| crystal | space group | system | method | remark | electron effective mass [m_0] |
|---|---|---|---|---|---|
| monoclinic ordered MoS1.5Se0.5 | P21/m | two-dimensional crystal, 3 layers | r2SCAN+rVV10 | - | 0.58 |
| monoclinic Al2Ga2In2SbAs5 | C2 | - | PBEsol | doubtful: the gap is so narrow that the bands may be inverted | 0.03 |